Computed values

HSE06 hybrid DFT gives CuScS₂ in I4̄2d, #122 a heat of formation of -1.34 eV/atom.